Within rev-vdW-DF2 on r2SCAN+rVV10 geometries, one Nb atom on free-standing pristine monolayer 1H-MoTe2 (remark: not checked against measurements; the top is a crossing of two electronic states; assumes that the spin changes freely) is found to have a barrier to pass through the sheet from its deepest site of 3.63 eV.
Within RPBE on r2SCAN+rVV10 geometries, single Mg atom on freestanding GaSe monolayer with one Se vacancy in the top Se layer (remark: not checked against measurements; leaving the opening costs more) is found to have a barrier to pass through the sheet from its deepest site of 1.45 eV.
one Ru atom on free-standing monolayer 1T-TiS2 with one S vacancy in the upper face was studied in HSE06+rVV10 on r2SCAN+rVV10 geometries (remark: not checked against measurements; a lower state that displaces an atom of the sheet isn't counted), where its barrier to pass through the sheet from its deepest site equals 1.69 eV.
Within HSE06+rVV10 on r2SCAN+rVV10 geometries, single Ga atom on S-deficient freestanding monolayer 1T-PtS2, one S atom removed from the top surface (remark: not checked against measurements; a lower state that displaces an atom of the sheet isn't counted) is found to have a barrier to pass through the sheet from its deepest site of 1.85 eV.
one Mo atom on free-standing pristine monolayer 1H-MoS2, at 6% biaxial tension was studied in HSE06+rVV10 on r2SCAN+rVV10 geometries (remark: not checked against measurements; may not be converged; assumes that the spin changes freely), where its barrier to pass through the sheet from its deepest site equals 2.02 eV.
Within RPBE on r2SCAN+rVV10 geometries, Al adatom on substrate-free graphene with a V2 (divacancy) defect (remark: not checked against measurements; leaving the opening costs more) is found to have a barrier to pass through the sheet from its deepest site of 2.80 eV.
Within r2SCAN+rVV10, one In atom on free-standing monolayer 1H-MoS2 with one Mo vacancy (remark: not checked against measurements; leaving the opening costs more) is found to have a barrier to pass through the sheet from its deepest site of 1.79 eV.
single Cu atom on freestanding pristine hexagonal bilayer SiO2 was studied in HSE06+rVV10 on r2SCAN+rVV10 geometries (remark: not checked against measurements), where its barrier to pass through the sheet from its deepest site equals 0.38 eV.
Within rev-vdW-DF2 on r2SCAN+rVV10 geometries, one chromium atom on an unsupported, defect-free monolayer of GaSe (remark: not checked against measurements) is found to have a barrier to pass through the sheet from its deepest site of 0.98 eV.
Within HSE06+rVV10 on r2SCAN+rVV10 geometries, one Re atom on a free-standing pristine TiS2 monolayer with the octahedral 1T structure (remark: not checked against measurements) is found to have a barrier to pass through the sheet from its deepest site of 1.61 eV.
W single atom on a free-standing 1H-MoS2 monolayer with a single O-for-S substitution in the top S layer was studied in r2SCAN+rVV10 (remark: not checked against measurements; the atom pulls one of the sheet's from its place; assumes that the spin changes freely; a lower state that displaces an atom of the sheet isn't counted), where its barrier to pass through the sheet from its deepest site equals 3.72 eV.
Within rev-vdW-DF2 on r2SCAN+rVV10 geometries, a single Rh atom adsorbed on unsupported monolayer h-BN with an O-substituted B vacancy (3 rim sites occupied by O) (remark: not checked against measurements) is found to have a barrier to pass through the sheet from its deepest site of 1.61 eV.
one Pt atom on free-standing monolayer 1H-MoS2 with one Mo vacancy was studied in r2SCAN+rVV10 (remark: not checked against measurements; leaving the opening costs more), where its barrier to pass through the sheet from its deepest site equals 0.85 eV.
Within rev-vdW-DF2 on r2SCAN+rVV10 geometries, isolated Al atom on substrate-free 1H-MoS2 single layer with two side-by-side through-thickness S divacancies (remark: not checked against measurements; leaving the opening costs more) is found to have a barrier to pass through the sheet from its deepest site of 1.19 eV.
Within RPBE on r2SCAN+rVV10 geometries, single Ni atom on freestanding InSe monolayer with one Se vacancy in the top Se layer (remark: not checked against measurements) is found to have a barrier to pass through the sheet from its deepest site of 2.13 eV.
single Cu atom on freestanding InSe monolayer with one Se vacancy in the top Se layer was studied in RPBE on r2SCAN+rVV10 geometries (remark: not checked against measurements; leaving the opening costs more), where its barrier to pass through the sheet from its deepest site equals 1.00 eV.
Within RPBE on r2SCAN+rVV10 geometries, one Ni atom on free-standing monolayer 1H-MoTe2 with one Mo vacancy (remark: not checked against measurements; assumes that the spin changes freely) is found to have a barrier to pass through the sheet from its deepest site of 0.14 eV.
one Ni atom on free-standing monolayer 1H-MoS2 with a 21.8° tilt boundary of pentagons and heptagons, with S-S bonds was studied in HSE06+rVV10 on r2SCAN+rVV10 geometries (remark: not checked against measurements; leaving the opening costs more), where its barrier to pass through the sheet from its deepest site equals 1.45 eV.
one iridium atom on free-standing graphene with a double vacancy whose 4 edge atoms are replaced by oxygen was studied in rev-vdW-DF2 on r2SCAN+rVV10 geometries (remark: not checked against measurements; a lower state that displaces an atom of the sheet isn't counted), where its barrier to pass through the sheet from its deepest site equals 1.75 eV.
one Nb atom on free-standing pristine monolayer 1T-SnS2 was studied in HSE06+rVV10 on r2SCAN+rVV10 geometries (remark: not checked against measurements; may not be converged; assumes that the spin changes freely), where its barrier to pass through the sheet from its deepest site equals 3.73 eV.
single Rh atom on freestanding InSe monolayer with one Se vacancy in the top Se layer was studied in HSE06+rVV10 on r2SCAN+rVV10 geometries (remark: not checked against measurements), where its barrier to pass through the sheet from its deepest site equals 3.23 eV.
Within rev-vdW-DF2 on r2SCAN+rVV10 geometries, Sn single atom on suspended monolayer h-BN containing a four-atom vacancy cluster (B + 3 nearest neighbours) (remark: not checked against measurements; assumes that the spin changes freely) is found to have a barrier to pass through the sheet from its deepest site of 1.74 eV.
one V atom on a free-standing octahedral (1T) SnS2 monolayer missing one S atom from the upper face and a nearest S atom from the lower face was studied in HSE06+rVV10 on r2SCAN+rVV10 geometries (remark: not checked against measurements; may not be converged; assumes that the spin changes freely; a lower state that displaces an atom of the sheet isn't counted), where its barrier to pass through the sheet from its deepest site equals 1.54 eV.
Within RPBE on r2SCAN+rVV10 geometries, single Y atom on freestanding 1H-MoTe2 monolayer with an Te divacancy formed by removing the top and bottom Te atoms of one column (remark: not checked against measurements; leaving the opening costs more) is found to have a barrier to pass through the sheet from its deepest site of 0.81 eV.
Within r2SCAN+rVV10, one Nb atom on free-standing monolayer 1H-WSe2 with one W vacancy (remark: not checked against measurements; leaving the opening costs more) is found to have a barrier to pass through the sheet from its deepest site of 7.84 eV.
Within r2SCAN+rVV10, one Al atom on free-standing monolayer 1T-PtS2 with two S vacancies, one in each face and as close as they can be (remark: not checked against measurements; the empty opening is metastable; leaving the opening costs more; a lower state that displaces an atom of the sheet isn't counted) is found to have a barrier to pass through the sheet from its deepest site of 1.39 eV.
one titanium atom on an unsupported hexagonal BN monolayer with a 21.8° tilt boundary of five- and seven-membered rings, with N-N bonds was studied in rev-vdW-DF2 on r2SCAN+rVV10 geometries (remark: not checked against measurements; a lower path may be missing; the highest hop lies on one face, not in the crossing), where its barrier to pass through the sheet from its deepest site equals 3.40 eV.
Rh single atom on defective free-standing 1H-MoSe2 monolayer with one missing Mo atom was studied in RPBE on r2SCAN+rVV10 geometries (remark: not checked against measurements; leaving the opening costs more), where its barrier to pass through the sheet from its deepest site equals 3.78 eV.
one In atom on free-standing monolayer 1H-TaS2 with one Ta vacancy was studied in rev-vdW-DF2 (remark: not checked against measurements; the highest hop lies on one face, not in the crossing), where its barrier to pass through the sheet from its deepest site equals 1.74 eV.
Within r2SCAN+rVV10, one niobium atom on an unsupported, defect-free monolayer of GaSe (remark: not checked against measurements; the top is a crossing of two electronic states; the highest hop lies on one face, not in the crossing) is found to have a barrier to pass through the sheet from its deepest site of 2.41 eV.
Within rev-vdW-DF2 on r2SCAN+rVV10 geometries, single Mn atom on S-deficient freestanding monolayer 1T-SnS2, with a closest pair of S atoms removed from the top and bottom surfaces (remark: not checked against measurements; a lower state that displaces an atom of the sheet isn't counted) is found to have a barrier to pass through the sheet from its deepest site of 1.63 eV.
isolated Al atom on substrate-free 1H-MoSe2 single layer with two side-by-side through-thickness Se divacancies was studied in HSE06+rVV10 on r2SCAN+rVV10 geometries (remark: not checked against measurements; leaving the opening costs more), where its barrier to pass through the sheet from its deepest site equals 0.33 eV.